DFT results

| compound | space group | functional | remark | magnetization M [μB/atom] |
|---|---|---|---|---|
| Li6TeO6 | R-3 | HSE06 | - | 0.00 |
| HfTi15S32 | R-3m | r2SCANh | - | 0.00 |
| Ta5Ga3 | I4/mcm | r2SCAN | - | 0.00 |
| Hg2SeS | P-4m2 | r2SCAN | - | 0.00 |
| W3Mo | Fm-3m | r2SCAN | - | 0.00 |
| LaCu2Al3 | P6/mmm | r2SCAN | - | 0.00 |
| Ca2Fe2O7 | Fd-3m | r2SCAN+U | - | 0.55 |
| NpRu2Zn | P4/mmm | r2SCAN | - | 0.43 |
| SrV10O15 | Cmce | r2SCAN+U | the magnetic order is undecided | 0.00 |
| V72ZnGe23N24 | Fmm2 | r2SCAN | the magnetic order is undecided | 0.01 |
| HgSb2O6 | P-31m | r2SCAN | - | 0.00 |
| TiVC | I-42d | PBEsol | - | 0.00 |
| PdSn3 | Cmce | r2SCAN | - | 0.00 |
| Zr4AlN2 | P63/mmc | r2SCAN | the magnetic order is undecided | 0.08 |
| Sr3Bi2O | Pbam | r2SCAN+rVV10 | - | 0.00 |
| MgCdTeSe | R3m | r2SCAN+rVV10 | - | 0.00 |
| chalcopyrite copper indium sulfide | I-42d | HSE06+D3 | - | 0.00 |
| Ga2SeS | P-3m1 | vdW-DF3-opt2 | - | 0.00 |
| Cu7AgP16 | P1 | r2SCAN | - | 0.00 |
| Hf4MoC3N2 | R-3m | r2SCAN | - | 0.00 |
| Fe2Co3 | I4/mmm | r2SCAN | - | 2.27 |
| Mg8Cd16Zn7CrSe32 | C2 | r2SCAN+rVV10 | the magnetic order is undecided | 0.06 |
| BaY2Si2O7F2 | P-1 | r2SCAN | - | 0.00 |
| CdIn2SnP4 | I-42m | HSE06+D3 | - | 0.00 |
| Zr8NbSi7O32 | I-4 | PBE0 | the magnetic order is undecided | 0.02 |
| calcium zirconium oxide (CaZrO3) | R-3 | r2SCAN | - | 0.00 |
| Cu2MgSiSe2S2 | C2 | r2SCAN | - | 0.00 |
| Sc6AsS5 | C2/m | r2SCAN | - | 0.00 |
| Sc11W12MoO48 | P2/m | r2SCANh | the magnetic order is undecided | 0.21 |
| La3Mg4Si4 | Immm | r2SCAN | - | 0.00 |
| PtAsSe | Pbcn | HSE06+D3 | - | 0.00 |
| NaLa20Ag3S32 | I-4 | r2SCANh | - | 0.00 |